With r2SCAN, we obtain for CoPt2NiSi2 [R3m, no. 160] (under biaxial strain of +0.75% in the (0001) plane) (remark: without LO-TO splitting) a highest optical phonon frequency at Γ of 385 cm-1. With HSE06, we obtain for Pd3In [Pm-3m, no. 221] (under uniaxial strain of -0.8% in the [110] direction) (remark: without LO-TO splitting) a highest optical phonon frequency at Γ of 196 cm-1. With r2SCAN+D3(BJ), we obtain for NbPtMo2S8 [P-6m2, no. 187] (remark: without LO-TO splitting) a highest optical phonon frequency at Γ of 453 cm-1. Calculations on ordered AlAs0.8Sb0.2 [I-4m2, no. 119] (under uniaxial strain of -1% in the [001] direction) with PBEsol (remark: without LO-TO splitting) yield a highest optical phonon frequency at Γ of 373 cm-1. With r2SCAN, we obtain for InGa5P5Sb [P3m1, no. 156] (remark: without LO-TO splitting) a highest optical phonon frequency at Γ of 377 cm-1. With PET-OMAD-S+D3(BJ) (machine-learned potential), we obtain for SrAg2S2 [I4/mmm] (remark: without LO-TO splitting) a highest optical phonon frequency at Γ of 278 cm-1. With PBEsol, we obtain for Mg3Ru [P6_3/mmc, no. 194] (remark: without LO-TO splitting) a highest optical phonon frequency at Γ of 371 cm-1. Calculations on LaLuCu2O2Te2 [P4mm] with r2SCAN (remark: without LO-TO splitting) yield a highest optical phonon frequency at Γ of 454 cm-1.